1. CaW2B6 (space group Immm): r²SCAN ħω_p 4.60 eV, rms band velocity at the Fermi level 5.41 ×10⁵ m/s, ρλ 13.4 ×10⁻¹⁶ Ω m², lowest Drude plasma frequency 4.11 eV, maximum plasma frequency 5.15 eV, best-axis ρλ 10.6 ×10⁻¹⁶ Ω m²
2. Sc4AgAuGa2 (space group R-3m): r²SCAN ħω_p 3.60 eV, rms band velocity at the Fermi level 4.30 ×10⁵ m/s, ρλ 16.9 ×10⁻¹⁶ Ω m², lowest Drude plasma frequency 3.59 eV, maximum plasma frequency 3.60 eV, best-axis ρλ 16.9 ×10⁻¹⁶ Ω m²